First-principles data

formula, symmetry, case, functional, remark, result, expt.
SrHgCl3, R3c, -, vdW-DF-C09, -, density of states within about 0.2 eV of the Fermi level 0.331 states/eV per atom, -
bct tin, I4/mmm, -, LDA, -, density of states within about 0.2 eV of the Fermi level 0.557 states/eV per atom; mean Fermi velocity 14.98 10⁵ m/s, -
TiSSe, -, "two-dimensional (2D) nanosheet, uniaxial strain of +3% in the sheet plane, transverse to the shortest primitive vector, no Poisson relaxation", RPBE, -, "density of states within about 0.2 eV of the Fermi level 0.147 states/eV per atom; energy relative to the unstrained cell 5.052 meV/atom; uniaxial stress, positive in tension 1.826 N/m", -
NaLaNi4Si2, P-6m2, -, r2SCAN, -, density of states within about 0.2 eV of the Fermi level 0.655 states/eV per atom, -
MnCo7, P4/mmm, +1% biaxial strain in the (110) plane, PBE, -, "density of states within about 0.2 eV of the Fermi level 1.266 states/eV per atom; spin polarisation near the Fermi level -71.27 %; largest spin moment on one atom 3.044 μB; energy relative to the unstrained cell 2.431 meV/atom; mean in-plane stress, positive in tension 3.437 GPa", -
HfSTe, -, two-dimensional (2D) nanosheet, RPBE, -, density of states within about 0.2 eV of the Fermi level 0.222 states/eV per atom, -
Ba2VTaO6, P4/mmm, -, PBE, -, density of states within about 0.2 eV of the Fermi level 0.269 states/eV per atom; spin polarisation near the Fermi level 68.05 %; largest spin moment on one atom 1.479 μB, -
Bi2RuAlO6, C2/m, at 3 GPa, r2SCAN, doubtful, density of states within about 0.2 eV of the Fermi level 0.189 states/eV per atom; spin polarisation near the Fermi level -89.24 %; largest spin moment on one atom 0.772 μB, -
Heusler MnCo2Si, Fm-3m, under an applied pressure of 2.5 GPa, PBEsol, -, "density of states within about 0.2 eV of the Fermi level 0.298 states/eV per atom; mean Fermi velocity 5.223 10⁵ m/s; spin polarisation near the Fermi level 96.05 %; largest spin moment on one atom 2.925 μB; Drude plasma energy (mean over directions) 4.699 eV; resistivity times mean free path, ρλ (mean over directions) 12.68 10⁻¹⁶ Ω m²", "MnCo2Si (Heusler, Fm-3m) at ambient pressure: ordered moment 3.57 μB (for Mn)"
AgSe, F-43m, -, PBE+D4, -, density of states within about 0.2 eV of the Fermi level 0.896 states/eV per atom; mean Fermi velocity 5.015 10⁵ m/s, -
CoAl3, Pm-3m, +1.5% [111] uniaxial strain, PBEsol, -, density of states within about 0.2 eV of the Fermi level 0.374 states/eV per atom; mean Fermi velocity 5.458 10⁵ m/s; energy relative to the unstrained cell 1.578 meV/atom, -
CuGaSn2O6, R3, -, revPBE+D3(BJ), doubtful, density of states within about 0.2 eV of the Fermi level 0.194 states/eV per atom, -